Simulation summary

r2SCAN+rVV10 gives Hf0.5Zr0.5O2 (Pca2₁) ((111) film, ε_xx = ε_yy = +2%, single SQS cell (Hf16Zr16O64)) a mean Born effective charge of Hf of 5.25 e, a mean Born effective charge of Zr of 5.33 e and a mean Born effective charge of O of -2.64 e.